Q: What does r2SCAN+U give for scandium vanadium oxide (ScVO₄) in #13?
A: The formation energy per atom is -3.01 eV atom⁻¹.

Task: estimate the r2SCAN meta-GGA result for rhombohedral Bi₂Te₃ in #166.
Answer: formation energy per atom -0.27 eV atom⁻¹
Experiment gives it a formation enthalpy of -77.4 kJ/mol (298 K).

Q: What does r2SCAN+rVV10 give for cesium yttrium selenide (CsYSe₂) in #166?
A: The formation energy per atom is -2.04 eV atom⁻¹.

Task: estimate the r2SCAN meta-GGA result for niobium germanide (NbGe₂) in #62.
Answer: formation energy per atom -0.25 eV atom⁻¹
Experiment gives NbGe2 (hexagonal, P6222) a formation enthalpy of -87.1 kJ/mol (298 K, derived from disproportionation temperature and thermodynamic data).